compound	space group	functional	result
cesium osmium oxide Cs₂OsO₄	I-42d, #122	r2SCAN meta-GGA	heat of formation -1.49 eV per atom
LiSr₂SbO	P4/mmm, #123	r2SCAN meta-GGA	crystallographic density Dx 4.55 g/cm^3; decomposition energy ΔEd (compound minus competing phases) 64 meV/atom; atomization energy per atom 3.92 eV per atom
ordered Mg₀.₅Cd₀.₅S	I-42d, #122	HSE06+D3	heat of formation -1.17 eV per atom
HfBeZn intermetallic	P6₃/mmc, #194	r2SCAN meta-GGA	heat of formation -0.22 eV per atom
potassium barium oxide K₂BaO₂	P-3m1, #164	r2SCAN meta-GGA	magnetization M 0.00 μ_B/atom
palladium indium telluride Pd₂InTe	Fm-3m, #225	r2SCAN+rVV10	solar-weighted absorptance of a planar surface 44 %; LSPR quality factor −ε′/ε″ (λ = 633 nm) 0.00; reflectance (633 nm) 40 %; light transmittance τv of a layer of thickness 10 nm under daylight illumination 26 %; reflectance contrast between polarisations at 633 nm 0 points
Cs3InF6	Fm-3m	r2SCAN meta-GGA	ε∞ 2.18; lowest zone-center optical phonon frequency -76 1/cm; highest zone-centre vibrational frequency including the LO shift 509 1/cm
BaI₂·H₂O	Pnma, #62	r2SCAN+rVV10	modulus of rigidity (G) 12 GPa; Young modulus 30 GPa
strontium cadmium bismuth antimonide SrCdBiSb	I4/mmm, #139	r2SCAN+rVV10	mean atomic volume 30.3 A^3/atom
Bi₂TaO₅F	Pca2₁, #29	HSE06 hybrid DFT	calculated bandgap 3.96 eV
LiAl(TeO3)2	P21	r2SCAN meta-GGA	heat of formation -1.82 eV per atom
Ti₂MoSn intermetallic	Fm-3m, #225	r2SCAN meta-GGA	crystallographic density Dx 7.55 g/cm^3; decomposition energy ΔEd (compound minus competing phases) 93 meV/atom; density of states at the Fermi level 0.32 per eV per atom